Computed values

cubic intermetallic MnNiRhGa [#216] / r²SCAN / magnetisation 1.12 T / spin polarisation at Fermi level 39 %